CGdNTh [P4/mmm, no. 123] was studied in r2SCAN meta-GGA (remark: the magnetic order is undecided), where its net magnetic moment equals 1.7 μB per atom.